Simulation summary

We ran ωB97M-V/SMD//B3LYP-D4 with 12 explicit outer waters on aqueous [Ti(CH3O3S)(OH)3(H2O)2] (octahedral, singlet, ligand bound by 1 sulfuryl O; ligand, in any protonation state: methanesulfonate) and found that its net IAO charge on the outer-sphere waters is 0.11 e.
We ran PBEsol on C substituting for Si at the coincidence interface of tetragonal MoSi2(110) with Si-terminated 3C-SiC(111) (one solute atom per 0.71 nm², matched at 4:9 surface cells, rotated by 0.1°, SiC strained by -2% and -2.3%) (remark: not checked against measurements; an idealized interface, with no sites tried inside the SiC; a lower, rearranged form isn't counted; the solute relaxes over 1 Å off that site) and found that its impurity segregation energy at the most favourable site with respect to a substitutional lattice site in bulk MoSi2 (negative = exothermic) is -1.38 eV.
When the etch step H(g) → H (on the site's own Si), with the surface's Ge-Si (the named bond) parted (the first reaction of H• near the Si-Ge back bond of (*Ge)(*Si)(*SiH)SiH; Ge in place of one of the site's Si neighbours) on Si(100)-(2×1), with one H on each dimer atom (1.18 nm² cell) is calculated with RPBE//r²SCAN+rVV10 (remark: not checked against measurements), the reaction energy from the separated reactants to the product is -1.03 eV.
We ran HSE06 on a La atom occupying a Hf lattice site in baddeleyite-type hafnia (charge 0, spin 1/2, about C1 symmetry, nucleus: Hf with 7 O at 2.00 to 2.30 Å, 2.1 Å from the atom with the most spin) (remark: the isotropic part lacks core polarization) and found that its smallest-magnitude principal value of the ¹⁷⁷Hf hyperfine tensor is -21.6 MHz, its ¹⁷⁷Hf principal hyperfine coupling constant (middle by magnitude) is -23.6 MHz and its ¹⁷⁷Hf A-tensor eigenvalue of largest magnitude is -26.0 MHz.
When an antiparallel-stacked heterobilayer of SnS2 atop GaSe with the stacking sequence AbbA CbA (site letters run upward, cations lowercase and anions uppercase, layers constrained to equal in-plane lattice constants) is calculated with rev-vdW-DF2 (remark: not checked against measurements), the out-of-plane potential difference (top minus bottom, in vacuum) is -143.2 mV, the ω_shear (rigid layers) is 17.7 cm^-1 and the rigid-layer breathing mode frequency is 28.0 cm^-1.
We ran r²SCAN ΔSCF on HSE06 geometries on an O atom (bonded to 2 Si at 1.63 to 1.64 Å with an angle of 127°; 7.4 Å into the amorphous SiO2 from the interface) in a stack of SiO2 on Si(001) (model 4) (remark: atoms' shifts narrowly missed their lab check; one small model of the interface) and found that its core-level shift (CLS) of O 1s from its mean binding energy at interior sites of the amorphous SiO2 is 0.05 eV.
When the reaction Si-O + H2 → Si-H + H-O of one molecule with one Si-O bond in Si30C10O55H30 model of organosilicate glass (SiCOH) with a methyl-to-silicon ratio of 1:3 (activated complex for one scissile bond (1.62 Å, chosen for a low TS), attacked Si center bound to 4 O, leaving-group O to 2 Si at 122° to the scissile bond) is calculated with r²SCAN+rVV10 (remark: the glass is a bond-switching model), the imaginary frequency ωi of the unstable mode in an otherwise rigid glass is 1150 cm^-1, the Si···O separation of the attacked centre and the leaving atom is 1.84 Å, the Si···H separation of the attacked centre and the guest molecule's attacking atom is 1.68 Å, the internuclear distance r between the attacking and transferred H atoms of the molecule is 1.04 Å and the r(leaving O···transferred H) is 1.20 Å.
When the reaction MoCl5 → MoCl4* + Cl* at a full inhibitor layer of ethanethiol (bound by EtSH + OH* → C2H5S* + H2O; 4.5 per nm²) on amorphous Al2O3 surface with an OH density of 7.2 nm⁻² (surface cell area 1.11 nm²) is calculated with r²SCAN+rVV10 (remark: not checked against measurements; from a constrained structure, not a true saddle; one patch of a glass that a learned potential made; the slab has a lower form), the apparent barrier (transition state vs. separated reactants) is 1.04 eV, the ETS − EIS, with the adsorbed state as initial state (IS) is 2.23 eV and the ETS(inhibited) − ETS(uninhibited), each at its best site is 2.80 eV.
When an O atom (bonded to 2 In and 1 Ga; 3.50 Å from the defect) at an O vacancy holding one H (charge +1; as H on metal; the missing O was bonded to 3 In; nearest metals In at 1.9 Å, In at 2.1 Å, In at 2.1 Å, Zn at 3.2 Å and Zn at 3.4 Å) in low-density amorphous structure of InGaZnO4 at 4.75 grams per cubic centimetre is calculated with r²SCAN (remark: not checked against measurements; a learned potential made the glass; without the cell's charged background, about 0.2 eV higher per unit of positive charge; with the core hole its sign may differ), the initial-state oxygen 1s core-electron binding energy minus its mean value in the film without defects is -0.40 eV and the initial-state O 1s core-level binding energy shift relative to the same atom in the defect-free structure is 0.09 eV.
When reacted SiMeCl3 (split into CH3Cl2Si (on Ru) and Cl (on Ru)) on bare Ru(0001) (coverage 0.99 per nm²) is calculated with r²SCAN on r²SCAN+rVV10 geometries (remark: other products may be lower), the work function Φ of the adsorbate/substrate system is 4.53 eV.
When the reaction AlH3(N(CH3)3)* → AlH2(N(CH3)3)* + H* on Al/Ni-terminated NiAl(110) precovered with 22.4 Ni per nm² (supercell area of 0.94 nm²) is calculated with harmonic transition-state theory on rev-vdW-DF2 (remark: this method missed its lab check on clean surfaces' barriers; may be too fast, as any rise to the separated fragments isn't counted), the log10 of the reaction probability per gas-surface collision at 300 °C is 0.0.
When the reaction WF6 → WF5* + F* at a full inhibitor layer of bis(dimethylamino)dimethylsilane (bound by SiMe2(NMe2)2 + H* → SiC4H12N* + C2H7N; 2.1 per nm²), less one molecule per cell, on amorphous SiO2 surface with an OH density of 4.1 nm⁻² (surface cell area 1.45 nm²) is calculated with rev-vdW-DF2//r²SCAN+rVV10 (remark: not checked against measurements; a product has no bond to the surface, and might desorb; one patch of a glass that a learned potential made; the reference layer relaxed to a lower form; the slab has a lower form), the reaction energy to the adsorbed products, relative to the separated reactants is -0.72 eV.